Computed values

clean (001) face of TiSi2 in the C54 structure, C atom (bonded to O and Co; one of 2 alike) of intact adsorbed dicobalt hexacarbonyl tert-butylacetylene, θ = 0.64 nm⁻² by r2SCAN on r2SCAN+rVV10 geometries (remark: the thin slab distorts; the surface is metastable, as it has a lower form; partly dissociated, with a bond stretched by over 18%) -> Bader charge of C (ground state) 1.04 e, Bader charge of C (with the core hole, counting its charge) 0.38 e, adsorbate's gain of Bader electrons with the core hole (which overstates the charge transfer) 0.97, range of the initial-state C 1s shifts over the like atoms (highest less lowest) 0.09 eV
gaseous TePh2, name: diphenyltellurium by G0W0@ωB97X-D3(BJ)//ωB97X-D3(BJ) (remark: not checked against measurements) -> binding energy of occupied level 14 (counted from the highest, with levels of like energy grouped) 15.4 eV, binding energy of occupied level 15 (counted from the highest, with levels of like energy grouped) 16.8 eV, binding energy of occupied level 16 (counted from the highest, with levels of like energy grouped) 17.2 eV, binding energy of occupied level 17 (counted from the highest, with levels of like energy grouped) 18.4 eV, binding energy of occupied level 18 (counted from the highest, with levels of like energy grouped) 19.6 eV, binding energy of occupied level 19 (counted from the highest, with levels of like energy grouped) 20.2 eV
adsorbate-free TiN(100), ordered monolayer of the thiol C7H8S (R-SH → RS* + ½ H2, R = benzyl), grafting density 3.2 molecules/nm², 2 per simulation cell by rev-vdW-DF2 (remark: not checked against measurements) -> reaction energy per molecule (from the uncoated surface and the gas, negative if favourable) -1.56 eV, reaction energy per area (from the uncoated surface and the gas, negative if favourable) -5.0 eV/nm², work function of the uncoated surface 3.18 eV
Mo2C (Pbcn), (100) surface, ζ-Fe2N-type structure, axes a < c < b, 18.9 Å slab, relaxed in the 1×1 cell, a cut that shares one atomic plane's atoms between the two sides, with C outermost on both sides by DFT (r2SCAN) -> work function 5.02 eV; vs lab value: Mo2C (phase not stated): work function = 4.74 eV